Computed values

CrAlCl6 (R-3) by LDA → maximum local spin moment 2.639 μ_B
manganese hexafluorotitanate (#225), uniaxial strain ε = -1% along [111] by DD-RSH-CAM → maximum local spin moment 4.567 μ_B